First-principles data

hybrid DFT (HSE06) gives Ca(BH₄)₂ (P3₁21) an energy of formation of -0.4 eV/atom.

r2SCAN+rVV10 predicts that SrP (P6̄2m) has an energy of formation of -1.3 eV/atom.